Simulation summary

[AM05] ScAu4Zn2Al [R-3m], neutral point defect V_Sc, vs. pure elements, 32 atoms/cell (remark: doubtful: it includes the strain energy of another functional's geometry): formation energy = 3.02 eV
[r2SCAN] Mg3Y3IrCuZn [P3], neutral point defect Ir_Mg, vs. pure elements, 27 atoms/cell: formation energy = -0.37 eV
[PBEsol] Sc3InO [Pm-3m], neutral point defect V_O, vs. pure elements, 35 atoms/cell: formation energy = 6.76 eV
[BEEF-vdW] Cu6InGa [P-6m2], neutral Ga-on-Cu antisite (site 2 of 2), 24-atom cell, from the pure elements (remark: doubtful: it includes the strain energy of another functional's geometry): formation energy = 0.31 eV